DFT results

Calculations on GeH3F2NOS in P-1 (P = 0.5 GPa) with HSE06+D3 (remark: doubtful) yield a directionally averaged hole effective mass (harmonic mean) of 3.925 m0.